Simulation summary

Task: estimate the r2SCAN+rVV10 result for CuAuTe2 (I-42d).
Answer: Bader volume averaged over Cu sites 16.2 Å³, Bader volume averaged over Au sites 27.3 Å³ and Bader volume averaged over Te sites 31.7 Å³

Task: estimate the r2SCAN result for Fe4Ni3Pd (Pmma).
Answer: plasma frequency 5.65 eV, root-mean-square Fermi velocity 4.91 ×10⁵ m/s, bulk resistivity × electron mean free path 10.2 ×10⁻¹⁶ Ω m², smallest principal plasma frequency 5.43 eV, ω_p,max 6.06 eV and resistivity–mean free path product along the best axis 8.12 ×10⁻¹⁶ Ω m²

Q: What does r2SCAN+rVV10 give for NaInSeS (I212121)?
A: The In NQCC (absolute value) is 120 MHz, the highest NQR transition frequency for In is 19.8 MHz, the zz component of the Se electric-field-gradient tensor in its principal axis system is -20.3 ×10²¹ V/m², the η_Q(Se) is 0.75, the zz component of the S electric-field-gradient tensor in its principal axis system is -10.2 ×10²¹ V/m² and the η_Q(S) is 0.77.

Q: What does r2SCAN give for CrTiN (P4/nmm)?
A: The Bader volume averaged over Cr sites is 13.2 Å³, the Bader volume averaged over Ti sites is 8.2 Å³ and the Bader volume averaged over N sites is 10.8 Å³.

Q: What does r2SCAN+U give for CoFe(PO4)2 (P21/m)?
A: The total magnetic moment per atom is 0.00 Bohr magnetons per atom.

Q: What does r2SCAN give for CrRh2 (P63/mmc)?
A: The Curie–Weiss temperature is -1440 K.

Task: estimate the HSE06 result for KTl2ReBr8 (P2/m).
Answer: calculated band gap 0.00 eV

Q: What does r2SCAN+rVV10 give for KYbPS4 (Pnma)?
A: The number of electrons in occupied 3p states per K atom is 6.0, the centre of gravity of the occupied K 3p states with respect to the top of the valence band is -15.70 eV, the number of electrons in occupied 5d states per Yb atom is 1.4, the number of electrons in occupied 4f states per Yb atom is 13.9, the centre of gravity of the occupied Yb 4f states with respect to the top of the valence band is -0.09 eV and the number of electrons in occupied 3p states per P atom is 2.8.

Task: estimate the r2SCAN+rVV10 shifted to the HSE06 gap result for Pb3TcO6 (Cmc21).
Answer: refractive index extrapolated to infinite wavelength 2.31, high-frequency dielectric constant ε_∞ 5.32, refractive index at 589 nm 2.58, Δn(λ → ∞) 0.048, optical anisotropy Δn (589 nm) 0.282 and direct absorption onset at α = 1 μm⁻¹ 1.68 eV

Task: estimate the r2SCAN result for PtAs (P-3m1).
Answer: Bader volume averaged over Pt sites 20.1 Å³ and Bader volume averaged over As sites 18.7 Å³

Task: estimate the r2SCAN result for AgGa5Al6 (C2/m).
Answer: plasma frequency 8.99 eV, root-mean-square Fermi velocity 12.2 ×10⁵ m/s, bulk resistivity × electron mean free path 7.87 ×10⁻¹⁶ Ω m², smallest principal plasma frequency 8.74 eV, ω_p,max 9.35 eV and resistivity–mean free path product along the best axis 7.26 ×10⁻¹⁶ Ω m²

Q: What does r2SCAN give for Mg3NiIn (Pmma)?
A: The Bader volume averaged over Mg sites is 7.6 Å³, the Bader volume averaged over Ni sites is 34.7 Å³ and the Bader volume averaged over In sites is 38.5 Å³.